r²SCAN gives a free-standing 1.05 nm thick (110) film of RuAl (ruthenium aluminide) (Pm-3m) (5 atomic layers, with 7.9 F atoms/nm² adsorbed in an ordered layer on the top face) (remark: not checked against measurements; magnetic here, unlike the bulk, perhaps spuriously) an adsorption energy per F atom (against ½ F2, negative if bound, without zero-point energy) of -3.72 eV.
PBEsol on rescaled r2SCAN geometries predicts that a free-standing 0.99 nm thick (110) film of CuAl2 (copper dialuminide) (I4/mcm) (9 atomic layers, both faces Al-terminated and cut 1.35 Å above the next Al layer, with 4.9 F atoms/nm² adsorbed in an ordered layer on the top face) (remark: not checked against measurements) has an adsorption energy per F atom (against ½ F2, negative if bound, without zero-point energy) of -4.57 eV.
r²SCAN predicts that a free-standing 0.62 nm thick (111) film of Cu (Fm-3m) (3 atomic layers, with 9 F atoms/nm² adsorbed in an ordered layer on the top face) (remark: not checked against measurements) has an adsorption energy per F atom (against ½ F2, negative if bound, without zero-point energy) of -2.95 eV.
r²SCAN gives a free-standing 1.18 nm thick (111) film of Al3Sc (scandium trialuminide) (Pm-3m) (5 atomic layers, with 3.5 F atoms/nm² adsorbed in an ordered layer on the top face) (remark: not checked against measurements) an adsorption energy per F atom (against ½ F2, negative if bound, without zero-point energy) of -4.64 eV.